DFT results

When an O atom (bonded to 1 Ga and 2 Zn; 3.08 Å from the defect) at an O vacancy (charge +2; the missing O was bonded to 3 Zn; nearest metals Zn at 1.8 Å, Zn at 1.9 Å, Ga at 3.0 Å, Ga at 3.1 Å and Ga at 3.2 Å) in non-crystalline Ga-Zn oxide of metal composition Ga:Zn = 1:2 is calculated with DFT (r2SCAN) (remark: such values missed their lab check; a learned potential made the glass; includes a lasting rearrangement of the glass), the nuclear quadrupole coupling constant C_Q of ¹⁷O is 4.05 MHz and the quadrupolar asymmetry parameter η_Q is 0.25.

We ran DD-PBE0 on HSE06 geometries on a Cu-for-Hf substitution in hafnium(IV) silicate (HfSiO4) (I4_1/amd) (charge +1, spin 2, about C1 symmetry, nucleus: O with 1 Si at 1.62 Å, 1 Cu at 2.06 Å and 1 Hf at 2.17 Å, 2.06 Å from the atom with the most spin) (remark: a lower, rearranged state exists) and found that its a_iso(¹⁷O) is -12.7 MHz, its ¹⁷O anisotropic hfi parameter (A∥ − a)/2 is -7.50 MHz, its ¹⁷O quadrupole coupling constant is 5.04 MHz and its net spin within the atom's Voronoi cell is 0.169 electrons.

When the reaction Mn* + Cl* + CF3COOH(g) → Mn(CF3COO)* + HCl(g) at a top Mn atom (originally bonded to 5 Cl) on MnCl2(10-14) (1.58 nm² cell) is calculated with r²SCAN+rVV10 (remark: not checked against measurements), the reaction energy of ligand uptake is 0.07 eV.

We ran RPBE on a single Al adatom on Ru(0001) under 3% of biaxial compression (remark: not checked against measurements) and found that its minimum activation energy for surface diffusion by hopping is 0.121 eV.

We ran HSE06 on r²SCAN geometries on an In atom (bonded to 5 O; to 6 O without the defect; 2.31 Å from the defect) at an O vacancy with one H 4.6 Å away (charge -1; as H on metal; the missing O was bonded to 3 In and 1 Zn; the metals nearest to the vacant site are In at 1.7 Å, In at 2.3 Å, In at 2.5 Å, In at 2.5 Å and Zn at 3.5 Å) in non-crystalline In-Zn oxide of metal composition In:Zn = 1:1 (remark: such values missed their lab check, which had only other elements; a learned potential made the glass; it may ionize in a larger cell; metals trap two of the electrons, and in HSE06 such forms are almost never as stable as charge +1) and found that its ¹¹⁵In quadrupolar coupling constant C_Q is 273 MHz.

When an Ir-for-Al substitution in Al7 B1 N8 (Cm) (ordered compound, not a random alloy, Wyckoff site 4b, 4 × N at d_avg = 1.90 Å) is calculated with hybrid DFT (HSE06) (remark: spin-orbit coupling matters here, and is left out; less sure for a partly filled d or f shell; a charge may not be stable; the host's gap may be too narrow), the E(3+/2+) - E_VBM is 0.24 eV and the E_CBM - E(3+/2+) is 4.80 eV.

When monoclinic ZrO2:(N,Cl) (P21/c, N on 3.12% and Cl on 3.12% of anion sites) (fully relaxed Zr32O60N2Cl2 supercell) is calculated with DFT-PBEsol (remark: not checked against measurements), the one third of the trace of the optical dielectric tensor is 5.48.

When a La-for-Zr substitution next to an interstitial H atom in monoclinic zirconium(IV) oxide (P2_1/c) (charge -1, spin 1/2, about C1 symmetry, nucleus: O with 4 Zr at 2.14 to 2.26 Å, 2.19 Å from the atom with the most spin) is calculated with hybrid DFT (HSE06) (remark: this charge is never the stable one), the a_iso(¹⁷O) is -0.40 MHz, the ¹⁷O anisotropic hfi parameter (A∥ − a)/2 is -6.58 MHz, the ¹⁷O quadrupole coupling constant is -0.61 MHz, the electric field gradient asymmetry parameter is 0.26, the net spin within the atom's Voronoi cell is 0.076 electrons and the p-projected spin magnetization within the atom's PAW sphere is 0.018 electrons.

When trisilylamine adsorbed on hydroxylated β-Ga2O3(010), with 5.8 terminal OH and 5.8 bridging OH per nm² (molecular adsorbate, areal density 0.73 nm⁻²) is calculated with r²SCAN+rVV10 (remark: not checked against measurements), the binding energy to the surface (negative if bound) is -0.78 eV.

When an O atom (bonded to H and C; donating an H bond to O) of intact adsorbed acetylacetone (enol) on fluorinated wurtzite-phase ZnO(10-10) carrying 11.9 F/nm² (surface concentration Γ = 0.75 nm⁻²) is calculated with PBEsol ΔSCF on r²SCAN+rVV10 geometries (remark: its lab check passed, but had no case like this; the surface is metastable, as it has a lower form; at best metastable, as a reacted form is lower; a bond of the surface opens), the E_B(O 1s) (adsorbate-free surface E_vac = 0, calibrated to one experimental line) is 539.92 eV and the E_B(O 1s) − E_B(substrate O 1s) is 2.73 eV.

When a Cr-for-Al substitution in sapphire (aluminum(III) oxide) (charge -1, spin 2, about C1 symmetry, nucleus: Al with 6 O at 1.81 to 1.99 Å, 3.2 Å from the atom with the most spin) is calculated with hybrid DFT (HSE06), the ²⁷Al nuclear quadrupole coupling constant (NQCC) is -3.43 MHz, the electric field gradient asymmetry parameter is 0.78, the net spin within the atom's Voronoi cell is 0.003 electrons, the N_s↑ − N_s↓ in the atom's PAW sphere is 0.001 electrons, the p-projected spin magnetization within the atom's PAW sphere is 0.001 electrons and the d-orbital spin population in the atom's PAW sphere is 0.001 electrons.

We ran r²SCAN molecular dynamics on one impact of a neutral 25 eV Ne atom on unsupported monolayer h-BN (incident along the normal, aimed at a point 0.1 Å from the highest B atom, on a line that passes 0.10 Å from B at the top and 1.38 Å from N at the top, slab at 0 K) (remark: not checked against measurements; one trajectory, not a mean) and found that its number of broken bonds remaining in the slab is 0.00.

When interstitial Mn diffusion in molybdenum monocarbide (MoC) (P-6m2) is calculated with optB86b-vdW on r²SCAN geometries (remark: not checked against measurements), the migration energy in the (001) plane is 1.47 eV, the E_m (3D), upper bound is 3.28 eV and the solution energy at the highest saddle point, relative to bulk Mn is 7.15 eV.

When Nb in place of one Co atom 0.9 Å below the Co/Si-terminated CoSi(100) surface is calculated with RPBE on rescaled rev-vdW-DF2 geometries (remark: the same calculation in rev-vdW-DF2 missed its lab check on pure metals; the clean slab may be magnetic), the ΔE for host + Nb(s) → host with Nb replacing one Co + Co(s, ferromagnetic) is 0.80 eV.

We ran DFT (r2SCAN) on Pd_Al at the (112)[1-10] symmetric tilt grain boundary in θ-CuAl2 (replacing Al at the most open boundary site, coverage of one solute atom per 0.83 nm²) (remark: not checked against measurements) and found that its energy change on moving the solute from a substitutional site in bulk CuAl2 to the segregation site is -0.44 eV.

When a Re-for-Al substitution in magnesium aluminium oxide spinel (growth conditions chosen to minimise the dopant's formation energy, chemical potentials of 0 eV (Re) and -4.72 eV (Al) referenced to the elements) is calculated with r²SCAN with HSE06 band edges (remark: an unsure finite-size correction; not checked against measurements), the defect formation energy at the valence band maximum (q = +4) is -4.91 eV and the defect formation energy at the valence band maximum (q = +3) is -4.79 eV.

When an As antisite on the Ga site next to a vacant Ga site in zincblende gallium monoarsenide (F-43m) (charge 0, spin 1/2, about C1 symmetry, nucleus: As with 4 Ga at 2.45 to 2.47 Å, 4.05 Å from the atom with the most spin) is calculated with hybrid DFT (HSE06) (remark: probably depends on the cell's size), the net spin within the atom's Voronoi cell is 0.041 electrons, the N_s↑ − N_s↓ in the atom's PAW sphere is 0.001 electrons and the p-projected spin magnetization within the atom's PAW sphere is 0.023 electrons.

We ran RPBE//rev-vdW-DF2 on the reaction cyclo[C(CH3)N(CH3)SiN(CH3)]* → SiN(C(CH3)(NCH3))(CH3)* on Ni/Si-terminated NiSi(010) (axes b < a < c) (remark: not checked against measurements) and found that its reaction energy for separately adsorbed reactants and products is -1.01 eV.

We ran hybrid DFT (HSE06) on a Be-for-Si substitution next to a F-for-C substitution in 4H-carborundum (4H, charge state 0, S = 1/2, hexagonal Si and quasi-cubic C sites, approximately C1 symmetry) (remark: this charge is never the stable one) and found that its total spin population on the Be atoms is 0.02 electrons, its total spin population on the C atoms is 0.20 electrons, its total spin population on the F atoms is 0.11 electrons and its total spin population on the Si atoms is 0.67 electrons.

We ran DFT-PBEsol on the band of the Al-O stretch of OH bonded to Al and In (mixed with the Al-O stretch of O bonded to Al and two Zn; one mode per cell) at the reacting site after the step O-H* + O-AlCl2* → (O)2AlCl* + HCl (earlier: AlCl3 monomer binds at O-H and loses Cl as HCl) on a-InGaZnO4 with 6.9 surface OH sites per nm² (computational cell 1.2 nm² in area) (remark: one small patch, and a learned potential made the glass; other bonds also changed, which the equation doesn't show; the product may have lower forms) and found that its mean length of the bonds involved in the stretch is 1.775 Å.

We ran harmonic transition-state theory on RPBE//rev-vdW-DF2 on the reaction Ir(C2H4)2(acac)* → Ir(C2H4)2* + acac* on Ir(211) precovered with 7.7 CO per nm² (1.82 nm² cell, acac: acetylacetonate) (remark: the barrier may be too high, as the path starts above the reactants' lowest state; DFT didn't follow the whole path; may be too fast, as any rise to the separated fragments isn't counted) and found that its log10 of the reactive sticking probability at 300 °C, assuming no blocking by the layer is -41.2.

When B-La co-doped wurtzite AlN with 4.17% B and 4.17% La on the cation sites (cell relaxed to zero stress, single Al44B2La2N48 SQS, all units switched together via the layered hexagonal phase) is calculated with DFT-PBEsol (remark: not checked against measurements), the polarization switching barrier is 262.8 meV per formula unit, the ΔE between final and initial polarization states, E_final − E_initial, with dopants kept on their original sites is -7.1 meV per formula unit and the ½ΔP on switching, c-axis component is 133.0 μC/cm2.

We ran HSE06 on r²SCAN geometries on a Zn atom (bonded to 4 O; 3.71 Å from the defect) at an O vacancy holding one H (charge +1; as H on metal; the missing O was bonded to 2 In and 2 Zn; nearest metals Zn at 1.9 Å, In at 2.2 Å, In at 2.4 Å, Zn at 2.7 Å and Zn at 3.6 Å) in non-crystalline In-Zn oxide of metal composition In:Zn = 1:5 (remark: such values missed their lab check; a learned potential made the glass) and found that its zinc-67 quadrupolar coupling C_Q is -23.8 MHz.

When the nearest metal to an H on metal at interstitial H (charge -1) in In-Ga-Zn oxide (amorphous, 1:1:2 metal atomic ratio) is calculated with LAK ΔSCF on r²SCAN geometries (remark: not checked against measurements; a learned potential made the glass; some sites include a lasting rearrangement of the glass; most sites probably have a lower form), the 1-standard-deviation spread of the Ga 2p XPS chemical shift over the 9 sites at which that atom is gallium is 0.16 eV and the 1-standard-deviation spread of the Zn 2p XPS chemical shift over the 22 sites at which that atom is zinc is 0.30 eV.